DFT results

an As vacancy with added H near the interface of Al2O3 on cation-terminated In0.5Ga0.5As(001), 7.9 Å into the In0.5Ga0.5As from interface 1, the upper cation-terminated (001) face of In0.5Ga0.5As against Al2O3 by r2SCAN (remark: one site in one model; a metastable level in HSE06; the same calculation in HSE06 missed its lab check) → transition level above valence band of In0.5Ga0.5As (+2/+1) 0.16 eV